First-principles data

We ran DFT (PBEsol) on tiemannite (mercuric selenide) ((001) in-plane biaxial strain of +2.4%) (remark: doubtful: differences from other cells or methods may come from unequal k-meshes, smearings or other settings) and found that its lowest optical phonon at the zone centre (negative if imaginary) is 115.7 cm⁻¹.
Measurements on Al0.2Ga0.8As (alloy, F-43m) find a band gap of 1.7 eV (film, host layers of quantum well solar cell). When Ga4AlAs5 (I-4) ((001) in-plane biaxial strain of -2.4%) is calculated with WC, the calculated smallest direct gap is 0.673 eV.